formula, space group, system, functional, remark, result
MgSnP, "R-3m, #166", "(10-11) facet, 7.6 Å film", MGGAC, -, density of states within about 0.2 eV of the Fermi level 0.354 states/eV per atom
NpSbTe, "P4/nmm, #129", "neutral Vac(Te), 24-atom cell, from the pure elements", DFT-LDA, doubtful: it includes the strain energy of another functional's geometry, formation energy 3.57 eV
Pb₃CdSnS₅, "R3m, #160", "(11-20) facet, 4.1 Å film", MACE-MPA-0 (machine-learned potential), -, surface energy 0.11 J/m2
Hf₆VSb₂, "P31m, #157", "neutral vanadium-on-Sb antisite, 27-atom cell, from the pure elements", PET-MAD-S 1.6 (machine-learned potential), -, formation energy 2.94 eV
tetragonal Fe₂B, "I4/mcm, #140", "O(B), 25% O", DFT (r2SCAN), -, lattice constant a 5.100 Å; lattice constant c 4.396 Å; mean distance from the doped site to its 10 nearest neighbours 2.221 Å; change in volume per atom 4.241 %
Ca₅Bi₃, "P6₃/mcm, #193", -, DFT (r2SCAN), -, lattice constant a 9.211 Å; lattice constant c 7.105 Å
As₃PTe₆, "Cm, #8", -, rVV10, -, volume 29.4 Å³/atom
AgGa2AsSe2, I-4m2, "(100) surface, 4.0 Å film", HSE12, -, ionization energy 5.04 eV